Computed values

According to r2SCAN, La3FeSi3 (C2/m) has an occupation n_5d per La atom of 2.3, an occupied La 5d band centre relative to EF of -2.08 eV, an occupation n_4f per La atom of 0.2, an occupied La 4f band centre relative to EF of -1.60 eV, an occupation n_3d per Fe atom of 6.7 and an occupied Fe 3d band centre relative to EF of -2.62 eV.
At the r2SCAN level, ZrFeGa (Imma) shows an occupation n_4d per Zr atom of 3.1, an occupied Zr 4d band centre relative to EF of -1.96 eV, an occupation n_3d per Fe atom of 6.7, an occupied Fe 3d band centre relative to EF of -2.44 eV, an occupation n_4s per Ga atom of 1.1 and an occupied Ga 4s band centre relative to EF of -7.23 eV.
At the r2SCAN level, Pd9AuBi2 (P4/mmm) shows an occupation n_4d per Pd atom of 9.4, an occupied Pd 4d band centre relative to EF of -2.41 eV, an occupation n_5d per Au atom of 9.7, an occupied Au 5d band centre relative to EF of -3.83 eV, an occupation n_6s per Bi atom of 1.7 and an occupied Bi 6s band centre relative to EF of -11.15 eV.
According to r2SCAN, Na2Ba4Tc2O11 (Amm2) has an occupation n_5p per Ba atom of 5.9, a centroid of the occupied Ba 5p PDOS (E_VBM = 0) of -12.36 eV, an occupation n_4d per Tc atom of 4.3, a centroid of the occupied Tc 4d PDOS (E_VBM = 0) of -5.78 eV, an occupation n_2p per O atom of 5.0 and a centroid of the occupied O 2p PDOS (E_VBM = 0) of -3.61 eV.
According to r2SCAN+U, MnSbPoO6 (Cc) has an occupation n_6p per Po atom of 1.6, a centroid of the occupied Po 6p PDOS (E_VBM = 0) of -5.57 eV, an occupation n_2p per O atom of 5.0 and a centroid of the occupied O 2p PDOS (E_VBM = 0) of -3.57 eV.
According to r2SCAN+rVV10, C16H16ClNO3 (P2_1) has an occupation n_2p per N atom of 3.5, a centroid of the occupied N 2p PDOS (E_VBM = 0) of -3.62 eV, an occupation n_3p per Cl atom of 5.1 and a centroid of the occupied Cl 3p PDOS (E_VBM = 0) of -3.43 eV.
At the r2SCAN level, HfNi2Sn2 (P4/nmm) shows an occupation n_5d per Hf atom of 3.0, an occupied Hf 5d band centre relative to EF of -2.34 eV, an occupation n_3d per Ni atom of 9.0, an occupied Ni 3d band centre relative to EF of -2.09 eV, an occupation n_5s per Sn atom of 1.3 and an occupied Sn 5s band centre relative to EF of -8.37 eV.
At the r2SCAN level, NaAg2IrCl6 (R-3) shows an occupation n_4d per Ag atom of 9.9, a centroid of the occupied Ag 4d PDOS (E_VBM = 0) of -1.94 eV, an occupation n_5d per Ir atom of 7.4, a centroid of the occupied Ir 5d PDOS (E_VBM = 0) of -2.28 eV, an occupation n_3p per Cl atom of 5.5 and a centroid of the occupied Cl 3p PDOS (E_VBM = 0) of -3.31 eV.
According to r2SCAN+U, Tl2Np3TeO12 (P-1) has an occupation n_2p per O atom of 4.6 and a centroid of the occupied O 2p PDOS (E_VBM = 0) of -3.04 eV.
According to r2SCAN, Sc8CN3S4 (R-3m) has an occupation n_3p per S atom of 4.8 and an occupied S 3p band centre relative to EF of -4.98 eV.
At the r2SCAN+rVV10 level, C12H12N2O2S2 (P-1) shows an occupation n_2p per C atom of 2.7, a centroid of the occupied C 2p PDOS (E_VBM = 0) of -5.35 eV, an occupation n_1s per H atom of 0.7, a centroid of the occupied H 1s PDOS (E_VBM = 0) of -5.79 eV, an occupation n_2p per O atom of 4.5 and a centroid of the occupied O 2p PDOS (E_VBM = 0) of -3.88 eV.
According to r2SCAN, Ca2RhGa3 (R-3m) has an occupation n_4d per Rh atom of 8.5, an occupied Rh 4d band centre relative to EF of -2.26 eV, an occupation n_4s per Ga atom of 1.2, an occupied Ga 4s band centre relative to EF of -6.49 eV, an occupation n_4p per Ga atom of 2.6 and an occupied Ga 4p band centre relative to EF of -2.82 eV.
At the r2SCAN+U+rVV10 level, Cd5MnBr12 (C2/m) shows an occupation n_4d per Cd atom of 10, a centroid of the occupied Cd 4d PDOS (E_VBM = 0) of -7.29 eV, an occupation n_3d per Mn atom of 5.2, a centroid of the occupied Mn 3d PDOS (E_VBM = 0) of -3.01 eV, an occupation n_4p per Br atom of 5.6 and a centroid of the occupied Br 4p PDOS (E_VBM = 0) of -1.75 eV.
At the r2SCAN+rVV10 level, C5H6N2OS (P2_1/c) shows an occupation n_2p per C atom of 2.4, a centroid of the occupied C 2p PDOS (E_VBM = 0) of -5.59 eV, an occupation n_1s per H atom of 0.6, a centroid of the occupied H 1s PDOS (E_VBM = 0) of -5.91 eV, an occupation n_2p per O atom of 4.7 and a centroid of the occupied O 2p PDOS (E_VBM = 0) of -3.64 eV.
At the r2SCAN+rVV10 level, C8H20Cl3NPd (Immm) shows an occupation n_2p per C atom of 3.1, a centroid of the occupied C 2p PDOS (E_VBM = 0) of -4.83 eV, an occupation n_3p per Cl atom of 5.5 and a centroid of the occupied Cl 3p PDOS (E_VBM = 0) of -2.26 eV.
At the r2SCAN+rVV10 level, Tl2CeAs2O6 (C2/m) shows an occupation n_2p per O atom of 4.8 and a centroid of the occupied O 2p PDOS (E_VBM = 0) of -3.31 eV.